| Compound | Space group | System | Method | Remark | Formation energy [eV] |
|---|---|---|---|---|---|
| V$_3$P | Pm-3n | neutral vanadium monovacancy (v$_{V}$), 32-atom simulation cell, V-rich chemical potentials | r²SCAN-L | doubtful: it includes the strain energy of another functional's geometry | 2.06 |